First-principles data

[r2SCAN meta-GGA] tetragonal Ca2Rh5AgB2 (P4/mbm): average Bader charge of Ca = 1.31 e, average Bader charge of Rh = -0.48 e, average Bader charge of Ag = -0.19 e, average Bader charge of B = -0.01 e
[r2SCAN meta-GGA] tetragonal Zr2GaSb3 (P-4m2): reflection dip wavelength λ_dip = 690 nm, R_min at the reflectivity dip = 43 %
[r2SCAN+rVV10] C6H10CuN8O6 (P-1): hole effective mass at 6° from the b axis = 16 mₑ, effective mass of holes at an angle of 21° to [10−1] = 30 mₑ, effective mass of holes at an angle of 23° to [101] = 47 mₑ
[r2SCAN meta-GGA] cubic Rb3Pb4F12 (Im-3): number of electrons in occupied 2p states per F atom = 5.6, band center ε_2p − E_F of occupied F states = -3.33 eV